[HISS] O-deficient site (V_O) with 2 H added, close to the a-HfO2/a-InGa3Zn2O8 interface, within non-crystalline HfO2, 0.2 Å from interface no. 1 (remark: one site in one model; one charge is only metastable; the passivant doesn't stay bonded at the defect; the same calculation in HSE06 missed its lab check): (+4/+2) charge transition level above the VBM of amorphous InGa3Zn2O8 = 3.99 eV